DFT results

Crystal; Space group; Case; Functional; Remark; Lattice strain Δd/d0 of the (001) planes [%]
Sr4CaZn; P4/mmm; -3.6% biaxial strain in the (001) plane; r2SCAN; -; 2.703
Sr3In2O6; I4/mmm; -1.5% biaxial strain in the (001) plane; r2SCAN; -; 1.098
hafnium titanate (HfTiO4); P-42_1m; +1.6% biaxial strain in the (001) plane; PBEsol; -; -0.922
Sr2Ti2Sb2OF2; I4/mmm; +1.5% biaxial strain in the (001) plane; r2SCAN; -; -1.627
CdHgOTe; P-4; +1.5% biaxial strain in the (001) plane; r2SCAN; -; -2.450
FeCoNi2; I4/mmm; -1.2% biaxial strain in the (001) plane; r2SCAN; -; 1.107
anatase (titanium(IV) oxide); -; -1% biaxial strain in the (001) plane; PBEsol; -; 1.614
CdSiP2; I-42d; +1.5% biaxial strain in the (001) plane; HSE06; -; -1.830
KAu2P; I-42d; -0.75% biaxial strain in the (001) plane; r2SCAN; -; 0.555
UIr2Ge2; I4/mmm; +2% biaxial strain in the (001) plane; PBEsol; not the ground state; -1.577
VNbWRu3; P4mm; +0.8% biaxial strain in the (001) plane; r2SCAN; -; -0.822
Nb2Se; P4/nmm; +2% biaxial strain in the (001) plane; r2SCAN+D3(BJ); -; -1.323
triiron boride (Fe3B); I-42m; +3% biaxial strain in the (001) plane; PBEsol; -; -1.883
Zr5TaSi4; P4/m; -1.2% biaxial strain in the (001) plane; r2SCAN; -; 1.007
AgGa2PSe2; I-4m2; -0.5% biaxial strain in the (001) plane; HSE06; -; 0.516
UCuP2; I4/mmm; +1.5% biaxial strain in the (001) plane; PBEsol; -; -1.982
ScTiPd6; P4/mmm; +2% biaxial strain in the (001) plane; r2SCAN; -; -2.423
chalcopyrite zinc silicon diphosphide; I-42d; -1.6% biaxial strain in the (001) plane; HSE06; -; 1.473
NiIn5; I4/mcm; +1.5% biaxial strain in the (001) plane; r2SCAN; -; -1.204
MnN; I4/mmm; +1% biaxial strain in the (001) plane; PBEsol; -; -0.459
SrMoS4; I41/amd; +1.5% biaxial strain in the (001) plane; HSE06; -; -0.593
NiSiP2; P-4m2; -0.5% biaxial strain in the (001) plane; r2SCAN; -; 0.510
FeNi4Zn3; P4/mmm; +2% biaxial strain in the (001) plane; PBEsol; -; -2.948
SrCa4Ag5; P4/mmm; +1% biaxial strain in the (001) plane; r2SCAN; -; -0.623
Mo4CrMn3; P4/mmm; +1% biaxial strain in the (001) plane; r2SCAN; doubtful; -1.158
chalcopyrite zinc tin diphosphide; -; +1% biaxial strain in the (001) plane; HSE06; -; -0.936
TiNi5Cu2; I4/mmm; -0.8% biaxial strain in the (001) plane; r2SCAN; -; 1.147
Rb2TiWN4; I-4; +2% biaxial strain in the (001) plane; HSE06; -; -1.741
Y2Ni3MnGe4; P-4m2; -1.6% biaxial strain in the (001) plane; r2SCAN; -; 1.657
CrCo3; I4/mmm; -1% biaxial strain in the (001) plane; PBEsol; doubtful; 1.025
Sc3Rh2Pt; P4/mmm; -3% biaxial strain in the (001) plane; r2SCAN; -; 4.080
MgBeSi2As4; I-4; -1% biaxial strain in the (001) plane; HSE06; -; 0.932